First-principles data

Compound, System, Method, Remark, Bond dissociation energy at 0 K [eV]
Cr(PF3)2 → Cr(PF3) + PF3 (gas phase), -, ωB97M-V//ωB97X-D3(BJ), not checked against measurements, 0.31
the gas-phase dissociation Ga(C5Me5)Me2 → GaMe2 + C5Me5, -, PBE0-D3(BJ)//ωB97X-D3(BJ), not checked against measurements, 2.59
gas-phase dissociation Rh(C5Me5)(cod) → Rh(cod) + C5Me5, "cod: 1,5-cyclooctadiene", PBE0-D3(BJ)//ωB97X-D3(BJ), not checked against measurements, 3.83
the gas-phase dissociation IrOCl3 → IrOCl2 + Cl, -, r2SCAN-D4//ωB97X-D3(BJ), not checked against measurements, 2.25